{"compound": "Cu₂C₂N₃H₂Cl₂", "space_group": "Imma", "method": "DFT (r2SCAN)", "electrons per atom (filled shells, Cu 3d)": 9.5, "band centre from the Fermi level (filled shells, Cu 3d) [eV]": -2.02, "electrons per atom (filled shells, C 2p)": 2.5, "band centre from the Fermi level (filled shells, C 2p) [eV]": -6.75, "electrons per atom (filled shells, N 2p)": 3.6, "band centre from the Fermi level (filled shells, N 2p) [eV]": -6.24}
{"compound": "La₄Ni₂C₅", "space_group": "Pmm2", "method": "DFT (r2SCAN)", "electrons per atom (filled shells, La 5d)": 2.0, "band centre from the Fermi level (filled shells, La 5d) [eV]": -2.71, "electrons per atom (filled shells, La 4f)": 0.2, "band centre from the Fermi level (filled shells, La 4f) [eV]": -2.09, "electrons per atom (filled shells, Ni 3d)": 8.7, "band centre from the Fermi level (filled shells, Ni 3d) [eV]": -2.28}
{"compound": "LaY₂Pt₂AgIn₃", "space_group": "Amm2", "method": "DFT (r2SCAN)", "electrons per atom (filled shells, In 5p)": 2.3, "band centre from the Fermi level (filled shells, In 5p) [eV]": -2.46}
{"compound": "BiP₅O₁₄", "space_group": "Pnma", "method": "DFT (r2SCAN)", "electrons per atom (filled shells, Bi 6s)": 1.9, "band centre from the valence band top (filled shells, Bi 6s) [eV]": -6.80, "electrons per atom (filled shells, Bi 6p)": 1.1, "band centre from the valence band top (filled shells, Bi 6p) [eV]": -4.83, "electrons per atom (filled shells, P 3p)": 1.1, "band centre from the valence band top (filled shells, P 3p) [eV]": -5.82}
{"compound": "K₃NaPt₂O₆", "space_group": "C2/m", "method": "DFT (r2SCAN)", "electrons per atom (filled shells, K 3p)": 5.9, "band centre from the valence band top (filled shells, K 3p) [eV]": -13.46, "electrons per atom (filled shells, Pt 5d)": 7.7, "band centre from the valence band top (filled shells, Pt 5d) [eV]": -3.61, "electrons per atom (filled shells, O 2p)": 5.0, "band centre from the valence band top (filled shells, O 2p) [eV]": -3.16}
{"compound": "ZrTaMn2", "space_group": "P4/mmm", "method": "DFT (r2SCAN)", "electrons per atom (filled shells, Zr 4d)": 3.2, "band centre from the Fermi level (filled shells, Zr 4d) [eV]": -2.01, "electrons per atom (filled shells, Ta 5d)": 4.0, "band centre from the Fermi level (filled shells, Ta 5d) [eV]": -2.44, "electrons per atom (filled shells, Mn 3d)": 6.0, "band centre from the Fermi level (filled shells, Mn 3d) [eV]": -1.44}
{"compound": "Sr₃Zn", "space_group": "Cmcm", "method": "DFT (r2SCAN)", "electrons per atom (filled shells, Zn 3d)": 10, "band centre from the Fermi level (filled shells, Zn 3d) [eV]": -7.17}
{"compound": "C₂H₆AlCl₃Se", "space_group": "Pbcm", "method": "r2SCAN+rVV10", "electrons per atom (filled shells, Al 3p)": 1.5, "electrons per atom (filled shells, C 2p)": 3.4, "band centre from the valence band top (filled shells, C 2p) [eV]": -3.93, "electrons per atom (filled shells, H 1s)": 0.7, "band centre from the valence band top (filled shells, H 1s) [eV]": -5.45, "electrons per atom (filled shells, Se 4p)": 3.9}